Within r²SCAN+U and HSE06, orthorhombic La2Mo2O7 (Pnnm) is found to have an electronic permittivity of 5.99, an ionic permittivity of 25.3, a refractive index of 2.45, a birefringence of 0.360, a reflectance below the gap of 0.176 and an electronic polarisability of 22.0 Å³ per formula unit.